Computed values

Crystal	Symmetry	Method	Remark	Result
HgZnCd2Be2S6	Cm	vdW-DF-cx+U	-	mh* (harmonic average over directions) 0.412 mₑ
NbLu2PO8	P-42m	HSE06	doubtful: the cell and its end members may not have kept one structure	excess enthalpy over a mechanical mixture of P4/nbm LuPO4 and P4/nbm LuNbO4 27.20 meV per atom
MgZr3Pt2AuAl2	Amm2	HSE06	-	computed band gap Eg 0.00 eV
SnCaSr2O	P4/mmm	MACE-MPA-0 (machine-learned potential)	-	maximum zone-centre vibrational frequency of the computational cell 307.6 cm^-1